1. an O vacancy with added N near the interface of amorphous SiO2 on amorphous InGaZnO4 (model 2), 0.5 Å into the amorphous InGaZnO4 from interface 2: r²SCAN (remark: one site in one model; the defect moves or rebonds away from this site; a lower structure may be missing; includes a wider rearrangement of the stack; not checked against measurements) Eb(N) at constant q = +2 (vs. free N atom, Eb > 0 means bound) 1.69 eV, energy required to remove the N atom to a free atom, with the Fermi level at the VBM of amorphous InGaZnO4 1.69 eV
2. WSi2 in I4/mmm, no. 139, Ta diffusing by the vacancy mechanism, replacing tungsten, paired with a vacancy on the W sublattice, rich limits from elemental solids or vacancy formation energy falling to zero, secondary compounds ignored: optB86b-vdW on r2SCAN geometries (remark: the same calculation in r2SCAN missed its lab check; may not be converged with the cell's size; a structure wasn't relaxed in its final electronic state; an upper bound; diffusion in real samples may be far faster) W-rich activation energy for diffusion via equilibrium vacancies 9.60 eV, Si-rich activation energy for diffusion via equilibrium vacancies 8.68 eV